Computed values

We ran r2SCAN on Y2TiMoO8 (space group I-4, #82) and found that its hole mass (in the ab plane) is 3.5 m_e and its hole mass (along c) is 6.2 m_e.